Calculated properties

zincospiroffite (O8Te3Zn2), at 300 K by r²SCAN -> cubic forces at classical thermal displacements percent of harmonic 15, four phonon percent of heat carrying phonons scattering 15, tunnelling percent of conductivity 24
Ca2CdP2 (Cmc21), at 600 K by r²SCAN -> cubic forces at classical thermal displacements percent of harmonic 26, four phonon percent of heat carrying phonons scattering 8, tunnelling percent of conductivity 16
Ca5In2P6 (Pbam), at 600 K by r²SCAN -> cubic forces at classical thermal displacements percent of harmonic 27, four phonon percent of heat carrying phonons scattering 11, tunnelling percent of conductivity 20
InSeTe2 (P21/m), at 300 K by r2SCAN+rVV10 -> cubic forces at classical thermal displacements percent of harmonic 20, four phonon percent of heat carrying phonons scattering 12, tunnelling percent of conductivity 8
Gd4Zr3O12 (P1), at 300 K by r²SCAN -> cubic forces at classical thermal displacements percent of harmonic 14, four phonon percent of heat carrying phonons scattering 12, tunnelling percent of conductivity 24
mullite-type Al2Bi2Ga2O9, at 300 K by r²SCAN -> cubic forces at classical thermal displacements percent of harmonic 14, four phonon percent of heat carrying phonons scattering 6, tunnelling percent of conductivity 7
GaAl3O6 (P-1), at 600 K by r²SCAN -> cubic forces at classical thermal displacements percent of harmonic 18, four phonon percent of heat carrying phonons scattering 6, tunnelling percent of conductivity 10
Fe2O5Zr (Cmcm), at 600 K by r2SCAN+U -> cubic forces at classical thermal displacements percent of harmonic 21, four phonon percent of heat carrying phonons scattering 18, tunnelling percent of conductivity 23
Ca3NiO6Ti (R-3c), at 300 K by r2SCAN+U -> cubic forces at classical thermal displacements percent of harmonic 15, four phonon percent of heat carrying phonons scattering 8, tunnelling percent of conductivity 33
B2Be2FKO6Sr (P63/m), at 300 K by r²SCAN -> cubic forces at classical thermal displacements percent of harmonic 14, four phonon percent of heat carrying phonons scattering 19, tunnelling percent of conductivity 19
orthorhombic Ca2Ge, at 300 K by r²SCAN -> cubic forces at classical thermal displacements percent of harmonic 18, four phonon percent of heat carrying phonons scattering 8, tunnelling percent of conductivity 11
AlCuHfS4 (Imma), at 300 K by r²SCAN -> cubic forces at classical thermal displacements percent of harmonic 19, four phonon percent of heat carrying phonons scattering 9, tunnelling percent of conductivity 7